Task: estimate the GGA-PBEsol result for neutral v_Fe in FeCo2Pt (P4mm) (32-atom cell).
Answer: near-Fermi-level density of states (DOS, window half-width ≈ 0.4 eV) 1.046 states/eV per atom, spin polarization near the Fermi level -48.99 %, net spin magnetic moment per cell 48.52 μB and maximum local spin moment 2.813 μB

Q: What does r2SCAN meta-GGA give for Re_Ta in alpha-elemental tantalum (1 in 32)?
A: The near-Fermi-level density of states (DOS, window half-width ≈ 0.4 eV) is 1.186 states/eV per atom.

Q: What does WC give for Zr_Ti (site 2 of 3) in Ti7VC4 (R3m) (7.14% Zr)?
A: The near-Fermi-level density of states (DOS, window half-width ≈ 0.4 eV) is 0.639 states/eV per atom.

Q: What does DFT-LDA give for Rh_Ta (site 1 of 2) in 6R-tantalum disulphide (1 in 8)?
A: The near-Fermi-level density of states (DOS, window half-width ≈ 0.4 eV) is 0.475 states/eV per atom.